First-principles data

SevenNet-0 (machine-learned potential) run on Ti3CoPd2Ge3 (space group Amm2) finished: transverse speed of sound in a polycrystal = 2.087 km/s, elastic Debye temperature = 283.5 K
LDA run on cubic Pt1 Si1 Zr1 (space group F-43m), (110) surface, d_slab = 10.7 Å finished: electron affinity = 4.01 eV
PET-OMat-S (machine-learned potential) run on rhombohedral Au2 Bi1 In1 Sb2 (space group R3m) finished: formation energy = -0.05 eV/atom
LDA run on tetragonal Bi1 Mg1 O6 Sb1 (space group P42nm) (remark: doubtful: the gap is so narrow that the bands may be inverted) finished: hole mass (harmonic mean over directions) = 1.482 m_e
PBE+D3(BJ) run on TiPS3 (space group R-3), sheet, 2 layers finished: mean distance to the nearest neighbour = 2.148 Å, height between the outermost atoms = 9.301 Å, mean spacing of the layers = 6.128 Å
revPBE run on trigonal Ge3 Si2 Sn1 (space group P3m1), (11-20) surface, H-terminated 8.1 Å slab finished: ionization energy = 4.42 eV
PBEsol run on monoclinic Al2 As5 Ga1 Sb2 (space group Cm) finished: density = 4.937 g/cm³, mean distance to the nearest neighbour = 2.512 Å, lattice constant a = 15.10 Å, lattice constant b = 4.004 Å, lattice constant c = 11.08 Å, β of the conventional cell = 131.8 °
revPBE run on rock-salt tin telluride, (110) surface, d_slab = 11.3 Å (remark: doubtful: it includes the strain energy of another functional's geometry) finished: surface energy = 0.24 J/m2